Calculated properties

When antipolar o-Hf0.5Zr0.5O2 (Pbca) with 3.12% Mg cation substitution compensated by 1.56% vacancies on the O sublattice (lattice-matched to the polar phase's (111) plane under +1% biaxial strain, own minimum-energy orientation, cation disorder from a single Zr16Hf15MgO63 SQS) is calculated with r²SCAN (remark: not checked against measurements), the relative energy with respect to the ferroelectric Pca2_1 film is -3.4 meV per formula unit.